Computed values

1. N-transfer step from adsorbed NCCN to the Ru(10-15) surface, NCCN* → CCN* + N*: optB88-vdW//rev-vdW-DF2 (remark: not checked against measurements) reaction energy (each species adsorbed separately) -1.21 eV
2. amorphous HfO2 surface bearing 6.7 OH groups per nm², reaction [C4H10O3P]H* + Hf(NMe2)4 → [C4H10O3P]Hf(NMe2)3* + HNMe2 (Hf(NMe2)4 = tetrakis(dimethylamido)hafnium) at a full inhibitor layer of butylphosphonic acid (bound by BuPO3H2 + OH* → PC4H10O3* + H2O; 3.3 per nm²), 1.19 nm² supercell: ωB97M-V//r2SCAN+rVV10 (remark: not checked against measurements; one patch of a glass that a learned potential made; the separated products may be too high) reaction energy (from the separated reactants to the separated products) -1.02 eV
3. Zn(C2H5)(acac)* → Zn(C2H5)* + acac* on Ir(111), acac: acetylacetonate: optB88-vdW//rev-vdW-DF2 (remark: this method puts whole depositions too far uphill) reaction energy (each species adsorbed separately) 0.16 eV
4. the reaction CH3I* → CH3* + I* on Ni/Si-terminated NiSi(111): rev-vdW-DF2 (remark: not checked against measurements) reaction energy (each species adsorbed separately) -2.17 eV
5. O-transfer step from adsorbed CHCHCHO to the Cu(111) surface, CHCHCHO* → CHCHCH* + O*: optB88-vdW//rev-vdW-DF2 (remark: not checked against measurements) reaction energy (each species adsorbed separately) 0.71 eV
6. decomposition of TiNCl* to TiN* and Cl* on the N/Ti-terminated (100) surface of TiN: optB88-vdW//rev-vdW-DF2 (remark: this method puts whole depositions too far uphill) reaction energy (each species adsorbed separately) 1.04 eV
7. the reaction dmap* + NH3* → Hdmap* + NH2* on Ni(111), Hdmap: 1-dimethylamino-2-propanol, dmap: 1-dimethylamino-2-propoxide: RPBE//rev-vdW-DF2 (remark: not checked against measurements) reaction energy (each species adsorbed separately) 0.65 eV
8. the reaction SiBrCl3* → SiCl3* + Br* on Si-terminated Mo5Si3(110): rev-vdW-DF2 (remark: not checked against measurements) reaction energy (each species adsorbed separately) -1.81 eV